Crystal & Symmetry & Functional & Result \\
\hline
RaTa6O16 & Amm2, #38 & r2SCAN & ⟨q_Bader⟩(Ra) 1.67 e; ⟨q_Bader⟩(Ta) 3.07 e; ⟨q_Bader⟩(O) -1.26 e \\
La3HfP4 & Cmmm, #65 & r2SCAN & worst-axis resistivity scaling figure of merit ρ0 × λ 27.5 ×10⁻¹⁶ Ω m² \\
Sc2Pd6Al & R-3m, #166 & r2SCAN & orbital-resolved DOS at EF for Sc 3d (eV⁻¹ per Sc atom) 0.47; orbital-resolved DOS at EF for Pd 4d (eV⁻¹ per Pd atom) 0.11; orbital-resolved DOS at EF for Al 3p (eV⁻¹ per Al atom) 0.27 \\
Rb8O3F2 & C2/m & r2SCAN+rVV10 & computed minimum direct energy gap 0.98 eV \\
CoIr3 & I4/mmm & r2SCAN & ħω_p (intraband, unscreened) 6.51 eV; lowest of the three principal unscreened plasma energies 5.83 eV; −Re(ε)/Im(ε) at a wavelength of 633 nm 0.26; percentage of solar radiation absorbed by an opaque slab 27 %; visible transmittance T_vis at a film thickness of 10 nm 8 %; width of the energy range where the principal components of Re ε differ in sign 0.00 eV \\
Ba7Ge(BO3)6 & R-3 & r2SCAN & ⟨q_Bader⟩(Ba) 1.63 e; ⟨q_Bader⟩(Ge) 2.58 e; ⟨q_Bader⟩(B) 2.39 e; ⟨q_Bader⟩(O) -1.57 e \\
ordered W0.25Mo0.75 & C2/m, #12 & r2SCAN & E_f 0.00 eV atom⁻¹ \\
La2Rh3CuGa4 & P-4m2, #115 & r2SCAN & computed band gap Eg 0.00 eV \\
Th2Ru6C5 & P4/mbm, #127 & r2SCAN & ⟨q_Bader⟩(Th) 2.04 e; ⟨q_Bader⟩(Ru) 0.02 e; ⟨q_Bader⟩(C) -0.84 e \\
Mg8RuZn2 & C2/m & r2SCAN & reflectance at 450 nm 71 %; reflectance at 550 nm 67 %; reflectance at 633 nm 70 %; reflectance at 650 nm 69 % \\
Cs4GeSiS6 & Cm & r2SCAN+rVV10 & shear elastic modulus 8.0 GPa; E 21.0 GPa; Poisson's ratio ν 0.31; mass density 3.47 g/cm³; incompressibility K 18.3 GPa; universal anisotropic index 2.8 \\
BaCa2LaAu4 & R-3m, #166 & r2SCAN & volume-normalised absorption cross-section of a small spherical particle in water over 400–700 nm 34 μm²/μm³; volume-normalised absorption cross-section of a small spherical particle in water over 700–1350 nm 6.9 μm²/μm³ \\